First-principles data

Compound	Space group	Functional	Mean electron effective mass [electron masses]
orthorhombic rubidium sodium hafnium telluride (Rb2Na2HfTe4)	C222	r²SCAN+D3(BJ)	1.22
monoclinic Rb2Li2GeO4	C2/m	TASK	0.54
Zn2Al2Se3Te2	P-3m1	SCAN	0.32
tetragonal Ba6ZrSe6S2	I4/mmm	r2SCAN meta-GGA	0.65
tetragonal LaScCu2O2Te2	P4mm	DFT (PBEsol)	0.88
rhombohedral cadmium tin telluride (Cd4SnTe5)	R3m	r2SCAN meta-GGA	0.18
monoclinic barium strontium lead selenide (BaSr2Pb3Se6)	C2/m	DFT (PBEsol)	0.21
monoclinic HgSb2S2Cl2	C2/m	r2SCAN meta-GGA	0.27